- Ta4TiC5 (Immm): GAM calculated band-gap energy 0.00 eV
- Au₃In₃Sn (R3̄), (112̄0) slab, 8.2 Å film: PBEsol calculated band-gap energy 0.00 eV
- Sr₂ZnAl₃ (Cm): OFR2 calculated band-gap energy 0.00 eV
- Ti₄TaAl₅ (P4/mmm): MS-PBEl calculated band-gap energy 0.00 eV
- Y2ScIn3Se6 (C2/m): PBEsol calculated band-gap energy 0.21 eV
- ZnInGaSe₂Te₂ (C2): r²SCAN calculated band-gap energy 1.33 eV
- Sc₂PdSi₂ (P4/mbm): HSE06 calculated band-gap energy 0.00 eV
- TiSe (P6̄m2), (112̄0) slab, 8.4 Å film: r²SCAN-L calculated band-gap energy 0.00 eV
- half-Heusler NbCoGe: HSEsol calculated band-gap energy 1.65 eV
- CsFeGaF₆ (P312), (112̄0) slab, 8.1 Å film: HISS calculated band-gap energy 4.91 eV
- Hf₂WTiC₄ (R3m), (112̄0) slab, 4.7 Å film: HSE12s calculated band-gap energy 0.00 eV
- low-temperature orthorhombic NaCN (Pmmn), (001) slab, 19.4 Å film: HISS calculated band-gap energy 6.96 eV
- LuScCF₂ (C2/m): HSE06 calculated band-gap energy 1.78 eV
- Ba2PbPdO4 (I4/mmm): HSE06 calculated band-gap energy 0.00 eV
- CsNaZnS2 (C2/c), (100) surface, 10.0 Å film: HSE06 calculated band-gap energy 2.55 eV
- Ni₂SeTe₂ (P1̄), (001) slab, 14.9 Å film: r²SCAN calculated band-gap energy 0.00 eV